{"formula": "C54 TiSi2", "sg": "Fddd", "case": "neutral Si vacancy, under +2.4% of biaxial strain in the (001) plane, 36-atom cell", "xc": "DFT (r2SCAN)", "density of states within about 0.4 eV of the Fermi level [states/eV per atom]": 0.419}
{"formula": "CuAu-ordered Ga0.5Al0.5N", "sg": "P-4m2", "case": "neutral Ga on the Al site (Ga_Al), calculated in a cell of 32 atoms", "xc": "PBE0", "calculated widest gap near the Fermi level [eV]": 4.806, "calculated gap between filled and empty levels [eV]": 4.806}
{"formula": "WGeSi", "case": "(010) thin film, t_film ≈ 8 Å, surface ∥ parent {001}_tet", "xc": "DFT (LDA)", "work function [eV]": 4.51}
{"formula": "K8Ag2Au2BiSb3", "sg": "Cm", "xc": "HSE06@PBE", "calculated band gap [eV]": 1.55}
{"formula": "WMoP3As", "sg": "Cm", "xc": "DFT (PBE)", "formation energy [eV per atom]": -0.36}
{"formula": "C11b NbSi2", "case": "Ge dopant on a Si site (Ge_Si), 1 out of 18", "xc": "DFT (PBEsol)", "substitution energy [eV]": 0.35}
{"formula": "TiNbO4 (100) surface", "sg": "Imm2", "case": "5.9 Å thin film", "xc": "DFT (r2SCAN)", "work function [eV]": 3.67}
{"formula": "Mn3Fe2RuAs3", "sg": "Amm2", "xc": "PBE+rVV10L", "remark": "doubtful: it includes the strain energy of another functional's geometry", "formation energy [eV per atom]": -0.20}
{"formula": "In5GaPSbAs4", "sg": "Cm", "xc": "DFT (PBE)", "volume [Å³ per atom]": 29.1}
{"formula": "Sr2TiO4", "sg": "Fmmm", "case": "neutral Sr vacancy, under -2% of biaxial strain in the (110) plane (on the ordered crystal's own axes), 35-atom cell", "xc": "PBEsol+U", "net spin moment of the cell [μB]": 2, "largest spin moment on one atom [μB]": 0.223}
{"formula": "Sn3Si5", "sg": "I-42m", "xc": "vdW-DF-cx", "remark": "doubtful: the cell and its end members may not have kept one structure", "energy of mixing from Sn and Si in the I41/amd structure [meV/atom]": 173.8}
{"formula": "NaBiSSe", "sg": "R3m", "case": "(11-20) surface, 4.1 Å film", "xc": "DFT (PBEsol)", "calculated band gap [eV]": 2.10}